First-principles data

When the gas-phase dissociative ionization e⁻ + SiF3(StBu) → SiF3 + StBu⁺ (rearranged) + 2 e⁻ is calculated with B2GP-PLYP-D3(BJ)//ωB97X-D3(BJ) (remark: not checked against measurements), the reaction threshold energy from thermochemistry at 0 K is 10.36 eV.